Calculated properties

Crystal; System; Theory; ⟨Z*⟩ of Zr [e]; ⟨Z*⟩ of O [e]
polar orthorhombic (Pca21) ZrO2; (011) film at -2% biaxial strain; r²SCAN+rVV10; 5.38; -2.69